Crystal, System, Method, d(Si–O) for the bond to the leaving group [Å], Length of the new Si-F bond [Å], Angle θ between the newly formed bond and the bond to the leaving group (LG) [deg]
second intermediate in the aqueous cleavage of the Si-O bond of Si(NH2)3-OSiH3 (a cluster model of silicon oxynitride) by HF2⁻ with NH4⁺, "3 further explicit waters, etchant at 1 mol/L, its parts already together, associative path; at this point: adduct", B3LYP-D4/C-PCM, 1.658, 1.708, 93